Calculated properties

ordered InTe0.5S0.5 (Ima2, no. 46) was studied in DFT (PBE), where its E_f equals -0.34 eV/atom.